Computed values

| compound | symmetry | system | functional | E_f [eV atom⁻¹] | experimental value |
|---|---|---|---|---|---|
| tetragonal Cr₃V₂Si | P4/nmm, no. 129 | - | r2SCAN meta-GGA | -0.22 | - |
| trigonal Mn₃Ti₂Sb | P3̄m1, no. 164 | - | r2SCAN meta-GGA | -0.21 | - |
| orthorhombic MgGeO₄H₂ | Fdd2, no. 43 | - | HSE06+D3 | -1.83 | - |
| 1T-FeTe₂ | - | - | r2SCAN+rVV10 | -0.03 | FeTe2 (ε, Pnnm): formation enthalpy = -17.3 kcal/mol (298 K) |
| Cu2Hg2O5 | P42/m | - | r2SCAN+rVV10 | -0.43 | - |
| tetragonal SnMgSb₂ | P4̄m2, no. 115 | - | r2SCAN+rVV10 | -0.17 | - |
| triclinic Al₂NiO₅ | P1̄, no. 2 | - | r2SCAN+U | -2.33 | - |
| monoclinic RhZn₂BiO₅ | P2₁/m, no. 11 | - | r2SCAN+rVV10 | -1.26 | - |
| tetragonal PtSiSb₂ | P4/mmm, no. 123 | - | r2SCAN+rVV10 | -0.16 | - |
| orthorhombic BiAuKRb | Pnma, no. 62 | - | r2SCAN+rVV10 | -0.49 | - |
| orthorhombic MnTiSi | Pnma, no. 62 | no spin | r2SCAN meta-GGA | -0.46 | - |
| orthorhombic SnOHBr | Pbam, no. 55 | - | r2SCAN+rVV10 | -1.08 | - |
| hexagonal ZnAgBSe₃ | P6₃/m, no. 176 | - | r2SCAN+rVV10 | -0.17 | - |
| cubic ordered Mg₀.₁₂₅Hg₀.₈₇₅Te | F4̄3m, no. 216 | - | r2SCAN+rVV10 | -0.26 | - |
| monoclinic ordered Ba₀.₄Ca₀.₆O | P2₁/m, no. 11 | - | r2SCAN meta-GGA | -3.00 | - |
| La3ZrN4 | I41/acd | - | r2SCAN meta-GGA | -1.62 | - |